Computed values

formula & space group & functional & remark & enthalpy of mixing ΔH_mix with respect to pure Fm3̄m nickel and Fm3̄m iron [meV/atom] \\
\hline
L10 FeNi & P4/mmm & revPBE & doubtful: the cell and its end members may not have kept one structure & -195.8 \\